DFT results

At the DD-PBE0 on HSE06 geometries level, a pair made of a Si substitutional on As and a Si substitutional on As in cubic GaAs (charge -1, spin 1/2, about C2v symmetry, nucleus: As with 4 Ga at 2.44 to 2.48 Å, 4.01 Å from the atom with the most spin, mean of 4 alike) (remark: probably depends on the cell's size) shows a quadrupole coupling constant e²qQ/h of ⁷⁵As of -12.4 MHz and a Voronoi spin population of the atom of 0.015 electrons.